Computed values

[rev-vdW-DF2//r2SCAN+rVV10] α-AlF₃(011̄2), five-coordinated site, ligand transfer F* + SOCl2 → Cl* + SOFCl, which hands Cl to a top Al atom (originally bonded to 5 F), 1.92 nm² supercell (remark: r2SCAN+rVV10 missed its lab check on barriers; a higher saddle may lie on the way; a lower path may exist; the barrier may be largely the molecule's release from another site; the ligand ends on another atom): largest cumulative energy rise from any state to a later one on the reaction and desorption pathway = 1.61 eV
[LAK on r2SCAN geometries] a-Ga-Zn-O (cation ratio Ga:Zn = 2:1), Zn atom (bonded to 4 O; 2.93 Å from the defect) at interstitial H (charge +1; as a hydroxyl; nearest metals Ga at 2.5 Å, Ga at 2.6 Å, Ga at 2.7 Å, Zn at 2.9 Å and Ga at 2.9 Å) (remark: such values missed their lab check; a learned potential made the glass; includes a lasting rearrangement of the glass): ⁶⁷Zn NMR quadrupolar coupling parameter C_Q = -27.8 MHz
[ωB97M-V/SMD//B3LYP-D4] fourth transition state in the aqueous cleavage of the Si-Si bond of SiH(SiH3)2-SiH3 (a cluster model of silicon) by F⁻, 4 further explicit waters, etchant at 1 mol/L, associative path; at this point: H transfer: IAO atomic charge at the Si centre = 0.73 e, IAO charge on the leaving Si = -0.09 e
[transition-state theory on RPBE with r2SCAN+rVV10's prefactor] single tungsten atom on the (100) face of tantalum (remark: the same calculation in r2SCAN+rVV10 missed its lab check on barriers; the prefactor is assumed, and may be tenfold off): Γex per path for adatom exchange with a surface atom at 25 °C = 1.5e-22 s⁻¹, Γex per path for adatom exchange with a surface atom at 100 °C = 1.1e-15 s⁻¹, Γex per path for adatom exchange with a surface atom at 250 °C = 8.3e-08 s⁻¹, Γex per path for adatom exchange with a surface atom at 400 °C = 0.0019 s⁻¹
[r2SCAN+rVV10] 3C-SiC(001)-2×1, otherwise covered with H, reaction H(g) + NH2* → NH* + H2(g) (abstraction by a radical) at a surface Si atom, H on an adjacent Si, 1.52 nm² surface cell (remark: an electron probably moves on adsorption; the surface has already gained unpaired spins): change in activation energy on including ZPE, with the adsorbed state as the initial state = -0.23 eV, ZPE shift of the initial-state adsorption energy (before reaction) = 0.19 eV
[PW6B95-D3(BJ)//ωB97X-D3(BJ)] the gas-phase silylation Hf(N(CH3)2)4 + SiHCl3 → Hf(N(CH3)2)3(SiCl3) + HN(CH3)2 (remark: not checked against measurements): activation enthalpy ΔH‡ at 298 K for the singlet pathway from isolated reactants = 39.3 kJ/mol
[r2SCAN-D4//ωB97X-D3(BJ)] the gas-phase ligand exchange SiH(OCH3)3 + AlH3 → SiH2(OCH3)2 + AlH2(CH3O) (remark: not checked against measurements; the saddle lies below the separated products): activation enthalpy ΔH‡ at 298 K for the singlet pathway from isolated reactants = -49.0 kJ/mol
[r2SCAN-D4/SMD//B3LYP-D4 with no outer waters] formation of [Ge(C₆H₄O₂)₂(OH)₂]²⁻ and 2 H₂O from [Ge(C₆H₄O₂)(OH)₄]²⁻ and C₆H₆O₂ in aqueous solution, ligand, in any protonation state: catecholate (remark: not checked against measurements, and ωB97M-V/SMD's mean absolute error on binding constants is 9.3 log units): common logarithm of the reaction equilibrium constant at 25 °C = 11.2